With HSE06-D3(BJ)//r²SCAN+rVV10, we obtain for the etch step (*Ge)GeCl3 + HF(g) + H2O(g) → *GeH + GeCl3F(g) + H2O(g) (HF breaking the last Ge-Ge back bond, with H2O as the proton's relay) on H-terminated Ge(111) (one H per surface Ge atom) (simulation cell of 1.25 nm²) (remark: r2SCAN+rVV10 missed its lab check on barriers) a reaction barrier measured from the adsorbed initial state of 2.71 eV, a transition state energy ETS referenced to the free reactants of 1.93 eV and an activation energy of the reverse reaction starting from the adsorbed products of 1.69 eV.
Calculations on the etch step (*Ge)2(*GeH)Si(OH) + H2O(g) + H2O(g) → (*Ge)2Si(OH)2 + *GeH2 + H2O(g) (H2O breaking the Si-Ge dimer bond, with a second H2O as the proton's relay) on (OH + H)/Si₀.₅Ge₀.₅(100) (one Si–OH and one Ge–H per dimer, alternate sides of the row) (reacting Si: initial d(Si-O) = 1.66 Å, d(Si-Ge) = 2.39, 2.39, 2.46 Å, 2.46 Å bond broken, 1.22 nm² supercell) with r²SCAN+rVV10 (remark: this method missed its lab check on barriers; a higher saddle may lie on the way; one random arrangement of the alloy) yield a reaction barrier measured from the adsorbed initial state of 1.07 eV, a transition state energy ETS referenced to the free reactants of -0.28 eV and an activation energy of the reverse reaction starting from the adsorbed products of 1.07 eV.